[LAK on r2SCAN geometries] a-InGaZnO₄ cooled at a rate of 3 × 10¹² K/s, O atom (bonded to 1 In, 1 Ga and 2 Zn at 1.89 to 2.25 Å), defect-free, melt-quenched sample 2 (remark: such values missed their lab check; a learned potential made the glass): oxygen-17 quadrupolar coupling C_Q = -1.81 MHz